DFT results

An In atom (with a share of the trapped electrons; neighbours O at 2.14, 2.23, 2.24, 2.38 and 2.63 Å; nearest metal In at 2.80 Å; 5.23 Å from the defect) at an O vacancy holding one H (charge -1; as H on metal; the missing O was bonded to 2 In and 2 Ga; nearest metals Ga at 1.8 Å, Ga at 2.3 Å, In at 2.5 Å, Zn at 3.4 Å and In at 3.5 Å) in a-InGaZnO₄ obtained at a quenching rate of 270 K ps⁻¹ was studied in r2SCAN meta-GGA (remark: such values missed their lab check, which had only other elements; a learned potential made the glass; the structure isn't a minimum in HSE06; it may ionize in a larger cell; metals trap two of the electrons, and in HSE06 such forms are almost never as stable as charge +1; includes a lasting rearrangement of the glass), where its ¹¹⁵In NQCC (C_Q) equals -307 MHz and its asymmetry parameter η of the electric field gradient tensor equals 0.77.